Computed values

formula	system	functional	remark	ground-state q_Bader(Mo) [e]	QTAIM charge of Mo in the presence of the core hole, including the hole's charge [e]
clean Mo(110) surface	surface Mo atom (bonded to H and 10 Mo, and to N of the adsorbate; 0.1 Å above the adsorbate-free surface's top heavy atom) beside the adsorbed product of the step NH3 → NH2* + H* (NH3 dissociates at a bond to H), adsorbate coverage of 0.89 per nm²	r2SCAN on r2SCAN+rVV10 geometries	the product may have lower forms	0.41	-0.04